First-principles data

Formula	Method	Remark	0 K thermochemical threshold energy [eV]
the gas-phase dissociative electron attachment e⁻ + Si(nBu)F2 → SiF2⁻ + nBu	ωB97M-V//ωB97X-D3(BJ)	not checked against measurements	1.29